{"compound": "ZrCoSi", "space_group": "#62", "method": "r2SCAN", "resistivity times mean free path along worst axis [×10⁻¹⁶ Ω m²]": 33.9, "spin polarisation of current [%]": -9}
{"compound": "Zr4C2PS", "space_group": "#187", "method": "r2SCAN", "resistivity times mean free path along worst axis [×10⁻¹⁶ Ω m²]": 46.3}
{"compound": "Y5NiCu4", "space_group": "#123", "method": "r2SCAN", "resistivity times mean free path along worst axis [×10⁻¹⁶ Ω m²]": 18.4}
{"compound": "WRhPd", "space_group": "#63", "method": "r2SCAN", "resistivity times mean free path along worst axis [×10⁻¹⁶ Ω m²]": 19.6}
{"compound": "Ca3Sn2", "space_group": "#127", "method": "r2SCAN", "resistivity times mean free path along worst axis [×10⁻¹⁶ Ω m²]": 96.4, "spin polarisation of current [%]": -2}
{"compound": "TiP-type HfAs", "method": "r2SCAN", "resistivity times mean free path along worst axis [×10⁻¹⁶ Ω m²]": 40.9}